Task: estimate the PBE+D3(BJ) result for wurtzite BP (112̄0) (t_film = 6.3 Å) (remark: doubtful: it includes the strain energy of another functional's geometry).
Answer: specific surface energy 2.11 J/m^2